DFT results

Formula	Case	Method	Remark	Average initial-state O 1s core-level binding energy shift relative to the same atoms in the defect-free structure [eV]
non-crystalline Ga-Zn oxide of metal composition Ga:Zn = 1:5	12 O atoms (those within 4 Å of the defect) at interstitial H (charge -1; as H on metal; nearest metals Zn at 1.7 Å, Zn at 1.8 Å, Zn at 2.8 Å, Zn at 3.3 Å and Zn at 3.4 Å)	r²SCAN	not checked against measurements; a learned potential made the glass; usually not the lowest form at this charge; without the cell's charged background, about 0.2 eV higher per unit of positive charge	-0.18